formula	space group	system	functional	remark	result	measured
NiAsP	No. 29	-	MACE-MPA-0 (machine-learned potential)	-	B0 133 GPa	-
PtPI	No. 156	-	PBE+D3(BJ)	-	formation enthalpy -0.21 eV/atom	-
Y-Sc-Pb compound YScPb	No. 139	-	PET-OMat-S (machine-learned potential)	-	volume per atom 27.5 Å³/atom	-
Ca3AsCl3	No. 221	neutral Cl_As defect, 28-atom host supercell	AM05	-	theoretical maximum gap around the Fermi energy 2.093 eV; theoretical electronic gap between occupied and empty levels 0.000 eV	-
lithium hafnium oxide (Li8HfO6)	No. 148	N_O defect, 16.7% N doping	PBEsol	-	net spin magnetic moment per cell 1 μB; max. atomic spin moment ms 0.867 μB	-
B12P6As3Bi2Sb	No. 6	-	r2SCAN	-	energy relative to the composition-weighted average of B4P2AsSb and B4P2AsBi in their Pmm2 forms 0.661 meV atom⁻¹	-
magnesium tin bromide (Mg2SnBr6)	No. 12	sheet, 1L	PBE0@PBE	-	electron affinity (EA) 2.83 eV	-
Zn3S2Se(11-20) surface	No. 156	film thickness 5.8 Å	PBEsol	-	theoretical Eg (direct) 2.281 eV	-
thenardite (Na2SO4)	Fddd	neutral S vacancy, 28-atom cell	HSE06@PBE	doubtful	theoretical maximum gap around the Fermi energy 3.112 eV	-
ordered Cd0.5Zn0.5Te	No. 156	-	Stillinger-Weber (force field)	-	volume per atom 31.0 Å³/atom	-
Rb12IClBr10	No. 12	-	PBEsol+D3	-	electron band mass 0.31 m_e	-
ordered LuTa0.5Nb0.5O4	No. 3	-	MACE-MPA-0 (machine-learned potential)	-	Voigt–Reuss–Hill shear modulus 53.98 GPa; Hill Young's modulus EH 139.5 GPa; Poisson's ratio from the Hill-averaged bulk and shear moduli 0.292; longitudinal wave speed cL in a polycrystal 4.622 km/s; speed of sound (shear waves, polycrystal) 2.506 km/s; Debye temperature derived from elastic moduli 362.6 K	-
MoP	P-6m2	(11-20) surface, 4.8 Å film	PBEsol	-	density of states within about 0.2 eV of the Fermi energy 0.414 states/eV per atom	-
cobalt nickel silicide (Co3NiSi2)	No. 11	(010) facet, film thickness 7.3 Å	revPBE	-	work function φ 4.56 eV	-
3C-SiC	-	P_C defect, 1 in every 16 substituted	PBEsol	-	theoretical maximum gap around the Fermi energy 0.725 eV; theoretical electronic gap between occupied and empty levels 0.000 eV	undoped SiC (β, sphalerite, F-43m): band gap = 2.3 eV (298 K)
Ti3Co2NiSiGe2	Pm	-	PBE	-	avg. distance from Si to its 9 NNs 2.497 Å; avg. distance from Ge to its 9 NNs 2.527 Å	-